Computed values

rhombohedral SrCu₄Sb₂ (R3̄m); r2SCAN; reflectance at a wavelength of 450 nm: 46 %; reflectance at a wavelength of 550 nm: 48 %; reflectance at a wavelength of 633 nm: 46 %; reflectance at a wavelength of 650 nm: 46 %
monoclinic Ba₂ReO₅(OH) (Cm); r2SCAN; energy separation between the two highest valence bands: 0.16 eV
cubic HfNbMnFe (F4̄3m); r2SCAN; average Bader volume of Hf: 13.2 Å³; average Bader volume of Nb: 14.9 Å³; average Bader volume of Mn: 15.3 Å³; average Bader volume of Fe: 15.6 Å³
trigonal SrMgPd₂Ge₂ (P3̄m1); r2SCAN; unscreened Drude plasma frequency ħω_p: 5.19 eV; minimum unscreened plasma energy over polarizations: 2.53 eV; lowest bulk plasmon energy: 13.98 eV; −ε′/ε″ (633 nm): 0.58; α_s (opaque sample): 40 %; T_vis of a 10 nm film: 49 %
hexagonal Ti₃PN₂ (P6₃/mmc); r2SCAN; avg. Bader charge (Ti): 1.68 e; avg. Bader charge (P): -1.36 e; avg. Bader charge (N): -1.84 e
orthorhombic La₃Zn₃Ge (Imm2); r2SCAN; Ge 4s orbital occupancy per atom: 1.5; Ge 4s-band center vs. E_F (occupied states): -8.40 eV; Ge 4p orbital occupancy per atom: 3.4; Ge 4p-band center vs. E_F (occupied states): -2.18 eV
monoclinic BaCaGaGeN (P2₁/m); r2SCAN; Ge 4s orbital occupancy per atom: 1.5; Ge 4s-band center vs. E_F (occupied states): -8.08 eV; Ge 4p orbital occupancy per atom: 3.6; Ge 4p-band center vs. E_F (occupied states): -1.87 eV; N 2p orbital occupancy per atom: 4.5; N 2p-band center vs. E_F (occupied states): -2.61 eV
orthorhombic Cs₂KSnSb₂ (Ibam); r2SCAN+rVV10; d_NN(Sn–Sb): 3.01 angstrom; d_NN(K–Sb): 3.47 angstrom; d_NN(Cs–Sb): 3.85 angstrom